InGaZnO4 (amorphous, low density, 5.24 g/cm³), Zn atom (neighbours O at 1.87, 1.91 and 1.93 Å; nearest metal Ga at 3.16 Å; 2.49 Å from the defect) at interstitial H (charge 0; as H on metal; nearest metals Zn at 1.7 Å, In at 2.2 Å, Zn at 2.5 Å, Ga at 2.8 Å and In at 3.1 Å); HSE06 on r2SCAN geometries (remark: a learned potential made the glass; the structure isn't a minimum in HSE06; the isotropic part lacks core polarization; this form is never the stable one in HSE06); isotropic ⁶⁷Zn hyperfine coupling -8.5 MHz; principal ⁶⁷Zn hyperfine value (smallest in size) -7.9 MHz; principal ⁶⁷Zn hyperfine value (middle in size) -8.6 MHz; principal ⁶⁷Zn hyperfine value (largest in size) -8.9 MHz